First-principles data

According to DFT-r2SCAN, a sheet of Sn2SiS6 has an electron affinity of 5.24 eV.

According to DFT-PBEsol, a sheet of HfZrSe4 (+3% uniaxial strain along a shortest lattice vector, other dimensions held) has an electron affinity of 5.13 eV.

At the DFT (LDA) level, a freestanding sheet of ordered WTe$_{1.5}$S$_{0.5}$ (remark: doubtful) shows an electron affinity of 4.19 eV.

According to HSE06@PBE, a freestanding sheet of WS$_2$ (tungsten sulfide) (+3% biaxial strain in its plane) has an electron affinity of 4.10 eV.

At the HSEsol level, a freestanding sheet of BiScSeTe$_2$ (+4.8% uniaxial strain along a shortest lattice vector, other dimensions held) shows an electron affinity of 4.70 eV.

According to DFT-HSE06, a freestanding sheet of TiBr$_3$ (titanium bromide) (on the lattice of TiCl3) (remark: doubtful: this k-mesh is coarse for a metal) has an electron affinity of 4.42 eV.

At the DFT-r2SCAN level, a freestanding sheet of WTe$_2$ (tungsten telluride) shows an electron affinity of 3.74 eV.

According to DFT-PBEsol, a sheet of Ga4TeSe2S (remark: doubtful) has an electron affinity of 3.82 eV.

At the PBE0@PBE level, a freestanding sheet of ordered InSe$_{0.5}$S$_{0.5}$ (+1% uniaxial strain in its plane, at right angles to a shortest lattice vector) shows an electron affinity of 3.78 eV.

At the SCAN level, a freestanding sheet of Mg$_3$SnO$_4$ (magnesium tin oxide) (remark: doubtful) shows an electron affinity of 2.85 eV.

At the HSE06@PBE level, a freestanding sheet of ordered WS$_{0.5}$Se$_{1.5}$ (+2% uniaxial strain in its plane, at right angles to a shortest lattice vector) (remark: doubtful) shows an electron affinity of 3.32 eV.

According to PBE+D3(BJ), a freestanding sheet of Ge$_2$SiP$_3$ (+4.5% biaxial strain in its plane) has an electron affinity of 4.39 eV.

According to DFT-PBEsol, a freestanding sheet of CaI$_2$ (calcium iodide) has an electron affinity of 2.93 eV.

At the rVV10 level, a freestanding sheet of MoTe$_2$ (molybdenum telluride) shows an electron affinity of 3.99 eV.

According to HSE06@PBE, a freestanding sheet of Re$_3$Te$_2$Se$_2$Br (+1% biaxial strain in its plane) has an electron affinity of 4.73 eV.

According to PBE0@PBE, a freestanding sheet of MoSSe (remark: doubtful) has an electron affinity of 3.79 eV.

At the DFT-PBEsol level, a sheet of WMoSe4 (+0.75% uniaxial strain along a shortest lattice vector) (remark: doubtful: the k-points may have missed a band edge, or a crossing of bands) shows an electron affinity of 3.72 eV.

At the DFT-PBEsol level, a sheet of SnBiSbS4 (remark: doubtful) shows an electron affinity of 5.20 eV.

According to DFT-PBE, a freestanding sheet of CrFeBr$_6$ (chromium iron bromide) has an electron affinity of 5.97 eV.

According to DFT-PBEsol, a freestanding sheet of ZrSnS$_4$ (zirconium tin sulfide) (+1.6% uniaxial strain in its plane, at right angles to a shortest lattice vector) has an electron affinity of 6.33 eV.

At the DFT-r2SCAN level, a freestanding sheet of ordered Hf$_{0.75}$Ti$_{0.25}$S$_2$ (+2% biaxial strain in its plane) shows an electron affinity of 5.65 eV.

At the DFT-PBE level, a sheet of Mo2S2SeTe (remark: doubtful) shows an electron affinity of 3.49 eV.

At the HSEsol level, a freestanding sheet of CrOBr (+3% biaxial strain in its plane) (remark: doubtful: the step to a band edge, which was taken from another method's bands, may not hold here) shows an electron affinity of 4.45 eV.

At the HSE06@PBE level, a freestanding sheet of Sb$_2$SeTe$_2$ (+1% biaxial strain in its plane) (remark: doubtful) shows an electron affinity of 4.72 eV.

According to DFT-PBE, a sheet of ZrSSe (remark: doubtful) has an electron affinity of 5.21 eV.

At the optB88-vdW level, a sheet of MoWTe4 (+1.5% biaxial strain in its plane) shows an electron affinity of 3.51 eV.

At the DFT-PBE level, a freestanding sheet of ScSbSeTe$_2$ (remark: doubtful) shows an electron affinity of 4.97 eV.

At the HSE06@PBE level, a sheet of GeSb2SeTe3 (remark: doubtful) shows an electron affinity of 4.22 eV.

According to DFT-PBE, a sheet of Sb3In2GaSe6Te3 (remark: doubtful) has an electron affinity of 3.99 eV.

According to PBE+D3, a freestanding sheet of ordered As$_2$S$_{1.5}$Se$_{1.5}$ (-1% biaxial strain in its plane) (remark: doubtful) has an electron affinity of 4.20 eV.

According to HSEsol, a freestanding sheet of SnBiSbSe$_4$ (remark: doubtful) has an electron affinity of 5.07 eV.

At the DFT-PBE level, a freestanding sheet of ordered Hf$_{0.5}$Ti$_{0.5}$NCl (on the lattice of HfZrN2Cl2) (remark: doubtful) shows an electron affinity of 5.63 eV.